Q: What does r2SCAN on HSE06 geometries give for a W dopant on an Al site (WAl) in wurtzite AlN (charge +1, spin 1, about C3v symmetry, nucleus: Al with 4 N at 1.86 to 1.92 Å, 2.96 Å from the atom with the most spin, mean of 3 alike)?
A: The ²⁷Al CQ is 5.88 MHz and the atomic spin population (Voronoi partitioning) is 0.015 electrons.